Computed values

[r2SCAN] Cr₂MoFe in Fm-3m, #225 (remark: not the ground state; doubtful): ρ = 8.254 g/cm^3, average nearest-neighbor distance = 2.557 Å, unit-cell parameter a = 5.904 Å, mean Cr-site bond distance (CN = 8) = 2.557 Å
[r2SCAN+rVV10] Hf2SnS6 in C2/m: ρ = 5.409 g/cm^3, average nearest-neighbor distance = 2.527 Å, unit-cell parameter a = 13.39 Å, lattice parameter b = 3.635 Å, unit-cell parameter c = 8.731 Å, angle between the a and c axes of the conventional cell = 105.1 degrees